Computed values

HSE06 on r2SCAN geometries run on Ga-doped 3C-SiC (F-43m) with 6.25% of the Si sites substituted (3.0×10²¹ cm⁻³), without spin-orbit coupling, periodic arrangement of neutral dopant atoms, undoped bulk r2SCAN cell dimensions (remark: this method missed its lab check) finished: calculated shift in bandgap energy from the undoped to the doped crystal (host-like band edges) = -0.090 eV
TASK on r2SCAN geometries run on diamond-structure Si (Fd-3m) in which Ga replaces 0.781% of the atoms (N_Ga = 3.9×10²⁰ cm⁻³), without spin-orbit coupling, periodic arrangement of neutral dopant atoms, undoped bulk r2SCAN cell dimensions (remark: the same calculation in HSE06 missed its lab check) finished: calculated shift in bandgap energy from the undoped to the doped crystal (host-like band edges) = -0.058 eV
TASK on r2SCAN geometries run on Ge (Fd-3m) with In on 0.463% of the Ge sites (2.0×10²⁰ cm⁻³), periodic array of neutral dopants, at the undoped r2SCAN lattice, no spin-orbit coupling, conduction band edge taken at L (remark: the same calculation in HSE06 missed its lab check; the band edge that is followed isn't the host's outermost in this method) finished: calculated shift in bandgap energy from the undoped to the doped crystal (host-like band edges) = -0.028 eV
LAK on r2SCAN geometries run on Zn-site-doped ZnO (P63mc, [Nb]/([Nb]+[Zn]) = 6.25%, N_Nb = 2.6×10²¹ cm⁻³), without spin-orbit coupling, periodic arrangement of neutral dopant atoms, undoped bulk r2SCAN cell dimensions (remark: the same calculation in HSE06 missed its lab check) finished: calculated shift in bandgap energy from the undoped to the doped crystal (host-like band edges) = 0.007 eV
LAK on r2SCAN geometries run on β-Ga2O3 (C2/m) with W on 4.17% of the Ga sites (1.6×10²¹ cm⁻³), periodic array of neutral dopants, site beside 6 O, at the undoped r2SCAN lattice, site symmetry m, no spin-orbit coupling (remark: the same calculation in HSE06 missed its lab check; dopant states pin the Fermi level, so the carrier count is an estimate) finished: calculated shift in bandgap energy from the undoped to the doped crystal (host-like band edges) = 0.148 eV
TASK on r2SCAN geometries run on InAs (F-43m) with Sn replacing 3.7% of the In atoms (6.6×10²⁰ cm⁻³), neutral dopants in a periodic supercell, lattice constants fixed at the undoped r2SCAN+rVV10 values, without SOC (remark: the same calculation in HSE06 missed its lab check) finished: calculated shift in bandgap energy from the undoped to the doped crystal (host-like band edges) = -0.111 eV
LAK on r2SCAN geometries run on Ge-site P-doped Si3Ge (P-4m2, P/(P+Ge) = 1.56%, N_P = 1.9×10²⁰ cm⁻³), ordered alloy supercell, periodic charge-neutral doping, pristine r2SCAN lattice constants, SOC not included (remark: the same calculation in HSE06 missed its lab check) finished: calculated shift in bandgap energy from the undoped to the doped crystal (host-like band edges) = -0.024 eV
r²SCAN run on GaN:Ge (P6₃mc) with [Ge] = 6.1×10²⁰ cm⁻³ (1.39% of Ga sites), without spin-orbit coupling, periodic arrangement of neutral dopant atoms, undoped bulk r2SCAN cell dimensions (remark: the same calculation in HSE06 missed its lab check) finished: calculated shift in bandgap energy from the undoped to the doped crystal (host-like band edges) = -0.032 eV